Computed values

crystal & symmetry & case & method & remark & result \\
\hline
orthorhombic sodium zinc aluminum oxide (NaZn$_2$AlO$_4$) & Pmn2$_1$, no. 31 & - & HSE06 & - & theoretical smallest direct band-gap energy E$_g$,dir 4.23 eV; mass density 4.23 g/cm^3; energy relative to the most stable decomposition products 17 meV atom⁻¹ \\
orthorhombic Al$_2$FeSiN$_4$ & Pmn2$_1$, no. 31 & - & r2SCAN & - & G 110 GPa; Young modulus 282 GPa \\
cubic Sc$_2$PbSr$_3$As$_2$O$_{12}$ & Pn$\bar{3}$m, no. 224 & - & r2SCAN & - & mass density 6.24 g/cm^3; energy relative to the most stable decomposition products 69 meV atom⁻¹; cohesive energy E$_c$ 5.44 eV/atom \\
Ca4TiSn3O12 & R3c & - & r2SCAN & - & formation energy from the elements -2.70 eV/atom \\
monoclinic Al$_2$NaKTe$_2$S$_2$ & C2/c, no. 15 & - & HSE06 & - & theoretical smallest direct band-gap energy E$_g$,dir 3.04 eV; theoretical band gap in the presence of spin-orbit coupling 2.87 eV \\
CsTbMgTe3 & Cmcm & - & r2SCAN+rVV10, without spin-orbit coupling, averaged at 300 K, over all directions & - & mean hole effective mass m$_h$* 0.57 m₀ \\
Sc8ThN9 & I4/mmm & - & PBEsol & - & volume 12.0 Å^3/atom \\
tetragonal barium bismuth oxide (Ba$_6$Bi$_3$O$_2$) & I4/mmm, no. 139 & element: Ba & r2SCAN, initial state alone & - & average Ba 3d5/2 binding energy in the initial-state approximation 778.59 eV; largest initial-state Ba 3d5/2 core-level shift between any two sites 0.12 eV \\
InBrF2 & P3221 & - & HSE06 & - & theoretical smallest direct band-gap energy E$_g$,dir 2.98 eV \\
Chevrel phase Mo$_6$CdS$_8$ & - & - & r2SCAN & - & G 21 GPa; Young modulus 58 GPa \\
trigonal Ti$_2$C (dititanium carbide) & P$\bar{3}$m1, no. 164 & (01$\bar{1}$1) face & r2SCAN & - & work function φ 3.96 eV \\
tetragonal barium platinum aluminum silicide (BaPtAl$_4$Si$_2$) & P4/mmm, no. 123 & - & r2SCAN & - & surface energy γ of the lowest-energy face in its most stable termination 0.35 J/m^2; work function Φ for the most stable facet and termination 1.88 eV \\
monoclinic nickel manganese fluoride (NiMnF$_8$) & C2/m, no. 12 & - & r2SCAN+rVV10 & - & volume 11.2 Å^3/atom \\
monoclinic HfSrGe$_2$O$_7$ & C2, no. 5 & - & r2SCAN+rVV10 & - & formation energy from the elements -2.73 eV/atom \\
monoclinic TlGaS$_2$O$_8$F$_2$ & P2$_1$/c, no. 14 & - & r2SCAN+rVV10 & - & bulk elastic modulus 51 GPa \\
tetragonal magnesium platinum silicide (Mg$_2$Pt$_4$Si) & P4/mmm, no. 123 & (113) face & r2SCAN & - & surface energy γ 1.54 J/m^2 \\
tetragonal MgNaKGeO$_4$ & I$\bar{4}$, no. 82 & - & HSE06 & - & theoretical smallest direct band-gap energy E$_g$,dir 5.38 eV; mass density 3.26 g/cm^3; energy relative to the most stable decomposition products 16 meV atom⁻¹ \\
monoclinic Ta$_2$YLa$_2$LiO$_8$F$_4$ & C2/c, no. 15 & - & r2SCAN & - & volume 13.2 Å^3/atom \\
LaScGe & P4/nmm & - & r2SCAN & - & mass density 5.47 g/cm^3; energy relative to the most stable decomposition products 9 meV atom⁻¹; cohesive energy E$_c$ 4.77 eV/atom; DOS at the Fermi level 0.59 per eV per atom \\
orthorhombic YRbGeO$_4$(010) & Pnma, no. 62 & - & r2SCAN+rVV10 & may be polar & surface energy γ 0.91 J/m^2 \\
tetragonal Be$_5$Sb$_2$Te$_4$ & I4$_1$/amd, no. 141 & - & r2SCAN & - & optical dielectric constant calculated with r2SCAN 8.12 \\
LiPtBi & P63/mmc & - & r2SCAN+rVV10 & - & volume 19.2 Å^3/atom \\
rhombohedral calcium magnesium nickel telluride (Ca$_2$Mg$_7$NiTe$_9$) & R3m, no. 160 & - & HSE06 & - & theoretical bandgap energy 0.70 eV \\
Co3Si & Fm-3m & (311) surface & r2SCAN & - & work function φ 4.43 eV \\